compound & symmetry & case & theory & remark & E$_{surf}$ [J/m^2] \\
\hline
(11-20)-oriented CsICl$_{6}$ surface & #166 & 15.0 Å thin film & HSE06 & - & 0.02 \\
(0 0 1)-oriented LuBiO$_{4}$ surface & #14 & 7.6 Å thin film & SevenNet-0 (machine-learned potential) & - & 0.91 \\
(1 1 0)-oriented Mg$_{2}$Zn$_{3}$Al$_{2}$ surface & #12 & 11.1 Å thin film & WC & doubtful: it includes the strain energy of another functional's geometry & 0.96 \\
(0 0 1)-oriented Sc$_{2}$Pd$_{2}$Ga surface & #71 & 11.5 Å thin film & PET-MAD-S 1.6 (machine-learned potential) & - & 1.50 \\
(1 1 0)-oriented W$_{4}$Cr$_{5}$ surface & #139 & 12.6 Å thin film & MACE-MPA-0 (machine-learned potential) & - & 2.84 \\
marrite (AgPbAsS$_{3}$) & - & (0 0 1) face, 7.3 Å thin film & PBEsol & - & 0.28 \\
(1 1 0)-oriented CaScZnGa surface & #216 & 9.7 Å thin film & r²SCAN & - & 0.96 \\
(10-10)-oriented Ti$_{2}$Ge surface & #189 & 17.9 Å thin film & HSE06 & doubtful: it includes the strain energy of another functional's geometry & 2.38 \\
(1 0 1)-oriented SrCu$_{4}$Sn$_{2}$ surface & #140 & 5.6 Å thin film & HSE06 & doubtful: it includes the strain energy of another functional's geometry & 0.92 \\
(0 1 0)-oriented La$_{6}$SbBi$_{5}$ surface & #12 & 13.9 Å thin film & HSE06 & doubtful: it includes the strain energy of another functional's geometry & 0.92 \\
(0 1 0)-oriented Cu$_{2}$SnTe$_{3}$ surface & #44 & 19.3 Å thin film & PET-OMat-S (machine-learned potential) & - & 0.26 \\
(1 0 0)-oriented ordered Mg$_{0.5}$Hg$_{0.5}$Te surface & #31 & 4.6 Å thin film & HSE06 & - & 0.19 \\